DFT results

## PdAgZn2 (Fm-3m), (110) surface, 6.5 Å film
HISS results
electronic density of states near the Fermi level (within about 0.2 eV): 0.324 states/eV per atom

## intermetallic SrMg2Ir2, thin film exposing the (100) face, ca. 11 Å thick, in the ordered crystal's own setting, outermost Ir sites occupied by Ru
r²SCAN results
electronic density of states near the Fermi level (within about 0.2 eV): 0.482 states/eV per atom
near-EF spin polarization: -23.73 %
largest atomic spin magnetic moment: 1.294 μB

## PtAg2 (P2/m), (100) surface, 13.8 Å film
r2SCAN+SOC results
electronic density of states near the Fermi level (within about 0.2 eV): 0.409 states/eV per atom

## TaIr2Ga (I4/mmm), (100) surface, 4.0 Å film
PBEsol results
electronic density of states near the Fermi level (within about 0.2 eV): 0.953 states/eV per atom